Computed values

## monoclinic Ni7PbGe12O32 in Cm
r2SCAN+U results
remark: the magnetic order is undecided
net magnetic moment μ: 0.04 μ_B/atom

## monoclinic Ti5CaBa4O15 in Cm
r²SCAN results
net magnetic moment μ: 0.00 μ_B/atom